Calculated properties

With r2SCAN, we obtain for trigonal Ag5Bi2O6 (#162) an average Bader volume of Ag of 19.3 Å3, an average Bader volume of Bi of 16.4 Å3 and an average Bader volume of O of 12.9 Å3.

Calculations on Rb7Au4Br (Cm) with r2SCAN yield an average Bader volume of Rb of 35.0 Å3, an average Bader volume of Au of 59.5 Å3 and an average Bader volume of Br of 51.5 Å3.

With r2SCAN, we obtain for tetragonal PdAl2 (#139) an average Bader volume of Pd of 24.3 Å3 and an average Bader volume of Al of 10.2 Å3.

With r2SCAN, we obtain for tetragonal CaY2In9 (#123) an average Bader volume of Ca of 14.3 Å3, an average Bader volume of Y of 17.4 Å3 and an average Bader volume of In of 27.7 Å3.

Calculations on SrLaI4 (C2/c) with r2SCAN+rVV10 yield an average Bader volume of Sr of 20.7 Å3, an average Bader volume of La of 24.5 Å3 and an average Bader volume of I of 46.5 Å3.

Calculations on LaY3 (Cmcm) with r2SCAN yield an average Bader volume of La of 37.1 Å3 and an average Bader volume of Y of 33.6 Å3.

Calculations on orthorhombic La2NiCuZn4 (#38) with r2SCAN yield an average Bader volume of La of 22.3 Å3, an average Bader volume of Ni of 16.3 Å3, an average Bader volume of Cu of 16.5 Å3 and an average Bader volume of Zn of 18.0 Å3.

Calculations on Ba2MgTeO6 (Fm-3m) with r2SCAN yield an average Bader volume of Ba of 21.1 Å3, an average Bader volume of Mg of 4.8 Å3, an average Bader volume of Te of 8.3 Å3 and an average Bader volume of O of 13.2 Å3.

Calculations on orthorhombic CsPdPu2S4 (#63) with r2SCAN yield an average Bader volume of Cs of 33.5 Å3, an average Bader volume of Pd of 19.4 Å3, an average Bader volume of Pu of 20.7 Å3 and an average Bader volume of S of 27.6 Å3.

With r2SCAN+rVV10, we obtain for K3Pm2DyS6 (C2/m) an average Bader volume of K of 20.8 Å3, an average Bader volume of Pm of 18.4 Å3, an average Bader volume of Dy of 15.9 Å3 and an average Bader volume of S of 33.7 Å3.

Calculations on tetragonal Ca2ScPd2 (#127) with r2SCAN yield an average Bader volume of Ca of 14.7 Å3, an average Bader volume of Sc of 21.1 Å3 and an average Bader volume of Pd of 32.8 Å3.

With r2SCAN, we obtain for BaNb2V2O11 (R-3m) an average Bader volume of Ba of 24.6 Å3, an average Bader volume of Nb of 9.0 Å3, an average Bader volume of V of 7.7 Å3 and an average Bader volume of O of 16.8 Å3.